First-principles data

Q: What does r²SCAN+U give for Cs3Co2O5 (space group P2_1, #4)?
A: The maximum on-site magnetic moment is 2.87 Bohr magnetons, the saturation magnetization is 0.00 T and the energy by which FM order is favored over the best competing order is -241 meV per magnetic atom.

Task: estimate the r²SCAN+rVV10 result for Cs2Mn4SnSb2 (space group I4/mmm, #139).
Answer: maximum on-site magnetic moment 4.26 Bohr magnetons, saturation magnetization 0.00 T and energy by which FM order is favored over the best competing order -230 meV per magnetic atom

Task: estimate the r²SCAN+U result for TiVF7 (space group Imma).
Answer: maximum on-site magnetic moment 1.53 Bohr magnetons, saturation magnetization 0.00 T and energy by which FM order is favored over the best competing order -6.7 meV per magnetic atom

Q: What does r²SCAN+U give for YbCr(BO3)2 (space group R-3)?
A: The maximum on-site magnetic moment is 2.46 Bohr magnetons, the saturation magnetization is 0.23 T and the energy by which FM order is favored over the best competing order is -14 meV per magnetic atom.

Q: What does DFT-r2SCAN give for Ca4Fe3O9 (space group Cm)?
A: The maximum on-site magnetic moment is 3.62 Bohr magnetons, the saturation magnetization is 0.00 T, the absolute DOS spin polarization at EF is 10 % and the energy by which FM order is favored over the best competing order is -91 meV per magnetic atom.

Q: What does DFT-r2SCAN give for LiCuCr2S4 (space group Imma, #74) (remark: the magnetic order is undecided)?
A: The maximum on-site magnetic moment is 2.81 Bohr magnetons, the saturation magnetization is 0.55 T and the energy by which FM order is favored over the best competing order is 1 meV per magnetic atom.

Task: estimate the r²SCAN+U result for FeRhO3 (space group P63/mmc).
Answer: maximum on-site magnetic moment 3.72 Bohr magnetons, saturation magnetization 0.00 T and energy by which FM order is favored over the best competing order -262 meV per magnetic atom

Q: What does DFT-r2SCAN give for YOs2O6 (space group P21/m)?
A: The maximum on-site magnetic moment is 0.39 Bohr magnetons, the saturation magnetization is 0.00 T, the absolute DOS spin polarization at EF is 0.0 % and the energy by which FM order is favored over the best competing order is -8 meV per magnetic atom.

Task: estimate the DFT-PBE result for U3Pt3Sb4 (space group I-43d, #220).
Answer: maximum on-site magnetic moment 1.96 Bohr magnetons, saturation magnetization 0.30 T, absolute DOS spin polarization at EF 100 % and energy by which FM order is favored over the best competing order 15 meV per magnetic atom

Q: What does DFT-HSE06 give for CsCuF3 (space group I4/mcm)?
A: The maximum on-site magnetic moment is 0.79 Bohr magnetons, the saturation magnetization is 0.00 T and the energy by which FM order is favored over the best competing order is -37 meV per magnetic atom.

Q: What does DFT-r2SCAN give for CoNbTe2 (space group Cmce)?
A: The maximum on-site magnetic moment is 1.26 Bohr magnetons, the saturation magnetization is 0.00 T, the absolute DOS spin polarization at EF is 0.0 % and the energy by which FM order is favored over the best competing order is -13 meV per magnetic atom.

Q: What does DFT-r2SCAN give for CaCo2MnO6 (space group Cmcm, #63)?
A: The maximum on-site magnetic moment is 2.52 Bohr magnetons, the saturation magnetization is 0.00 T and the energy by which FM order is favored over the best competing order is 0.0 meV per magnetic atom.

Q: What does DFT-PBEsol give for Y4CoNi3Sb4 (space group P-43m) (remark: the magnetic order is undecided)?
A: The maximum on-site magnetic moment is 0.22 Bohr magnetons, the saturation magnetization is 0.01 T, the absolute DOS spin polarization at EF is 35 % and the energy by which FM order is favored over the best competing order is 1 meV per magnetic atom.

Q: What does DFT-r2SCAN give for BaLaCo4P4 (space group P4/mmm) (remark: the magnetic order is undecided)?
A: The maximum on-site magnetic moment is 0.69 Bohr magnetons, the saturation magnetization is 0.00 T, the absolute DOS spin polarization at EF is 0.0 % and the energy by which FM order is favored over the best competing order is -1 meV per magnetic atom.

Q: What does DFT-PBE give for BaLa2CoO5 (space group I4/mcm, #140)?
A: The maximum on-site magnetic moment is 2.22 Bohr magnetons, the saturation magnetization is 0.25 T and the energy by which FM order is favored over the best competing order is 2 meV per magnetic atom.

Task: estimate the r²SCAN+rVV10 result for LiMnTe2 (space group P3m1, #156) (remark: the magnetic order is undecided).
Answer: maximum on-site magnetic moment 4.19 Bohr magnetons, saturation magnetization 0.41 T, absolute DOS spin polarization at EF 44 % and energy by which FM order is favored over the best competing order 1 meV per magnetic atom

Task: estimate the DFT-r2SCAN result for YFe2N2 (space group P-3m1, #164).
Answer: maximum on-site magnetic moment 3.11 Bohr magnetons, saturation magnetization 1.37 T, absolute DOS spin polarization at EF 100 % and energy by which FM order is favored over the best competing order 50 meV per magnetic atom

Task: estimate the r²SCAN+U result for LaCeAl2O6 (space group R32, #155) (remark: the magnetic order is undecided).
Answer: maximum on-site magnetic moment 0.95 Bohr magnetons, saturation magnetization 0.11 T and energy by which FM order is favored over the best competing order 0.0 meV per magnetic atom

Q: What does r²SCAN+U give for Cs2MnO3 (space group C2, #5) (remark: the magnetic order is undecided)?
A: The maximum on-site magnetic moment is 2.39 Bohr magnetons, the saturation magnetization is 0.26 T and the energy by which FM order is favored over the best competing order is 0.0 meV per magnetic atom.

Q: What does r²SCAN+U give for Ti2O2F (space group C2/c, #15)?
A: The maximum on-site magnetic moment is 0.97 Bohr magnetons, the saturation magnetization is 0.00 T and the energy by which FM order is favored over the best competing order is -47 meV per magnetic atom.

Task: estimate the r²SCAN+rVV10 result for CoPtS2Br2 (space group R-3m).
Answer: maximum on-site magnetic moment 2.54 Bohr magnetons and saturation magnetization 0.00 T

Q: What does DFT-r2SCAN give for KFe2F6 (space group Cmmm)?
A: The maximum on-site magnetic moment is 3.70 Bohr magnetons, the saturation magnetization is 0.00 T and the energy by which FM order is favored over the best competing order is -90.4 meV per magnetic atom.

Q: What does r²SCAN+rVV10 give for K2CuIO6 (space group Fm-3m)?
A: The maximum on-site magnetic moment is 0.86 Bohr magnetons, the saturation magnetization is 0.19 T, the absolute DOS spin polarization at EF is 100 % and the energy by which FM order is favored over the best competing order is 95 meV per magnetic atom.

Q: What does DFT-r2SCAN give for FeCuAl2 (space group I4/mmm, #139)?
A: The maximum on-site magnetic moment is 2.18 Bohr magnetons, the saturation magnetization is 0.00 T, the absolute DOS spin polarization at EF is 0.0 % and the energy by which FM order is favored over the best competing order is -121.6 meV per magnetic atom.